O-site N adjacent to Hf-site Y in HfZrO₄ (Pc, no. 7) (polar orthorhombic phase, Hf and Zr in alternate (001) planes, charge +2, on the O site with 2 Zr at 2.04 to 2.16 Å and 1 Hf at 2.13 Å, atom: Y with 7 O at 2.14 to 2.98 Å, part of the defect) was studied in HSE06 ΔSCF on r2SCAN geometries (remark: such values missed their lab check, which had only other elements), where its Y 3d binding energy minus that of yttrium substituting for hafnium in charge state -1 equals 0.77 eV.